First-principles data

orthorhombic Fe1 Ge1 O1 Se1 (space group Pca2$_1$) | r2SCAN meta-GGA | 3d-projected electron count per Fe site in the occupied bands: 6.4 | band center ε_3d − E$_{VBM}$ of occupied Fe states: -3.06 eV | 4s-projected electron count per Ge site in the occupied bands: 1.6 | band center ε_4s − E$_{VBM}$ of occupied Ge states: -6.38 eV | 4p-projected electron count per Ge site in the occupied bands: 1.4 | band center ε_4p − E$_{VBM}$ of occupied Ge states: -4.09 eV
hexagonal K5 O12 Pu3 (space group P$\bar{6}$2m) | r2SCAN+U | 2p-projected electron count per O site in the occupied bands: 4.6 | centroid of the occupied O 2p PDOS (E$_F$ = 0): -3.27 eV
rhombohedral Au1 C1 Hf1 Zr1 (space group R3m) | r2SCAN meta-GGA | 5d-projected electron count per Hf site in the occupied bands: 2.9 | centroid of the occupied Hf 5d PDOS (E$_F$ = 0): -3.10 eV | 4d-projected electron count per Zr site in the occupied bands: 3.0 | centroid of the occupied Zr 4d PDOS (E$_F$ = 0): -2.58 eV | 5d-projected electron count per Au site in the occupied bands: 9.6 | centroid of the occupied Au 5d PDOS (E$_F$ = 0): -4.83 eV
tetragonal As2 Hf1 V2 Zr1 (space group I4mm) | r2SCAN meta-GGA | 5d-projected electron count per Hf site in the occupied bands: 3.3 | centroid of the occupied Hf 5d PDOS (E$_F$ = 0): -2.89 eV | 4d-projected electron count per Zr site in the occupied bands: 3.3 | centroid of the occupied Zr 4d PDOS (E$_F$ = 0): -2.73 eV | 3d-projected electron count per V site in the occupied bands: 4.0 | centroid of the occupied V 3d PDOS (E$_F$ = 0): -1.95 eV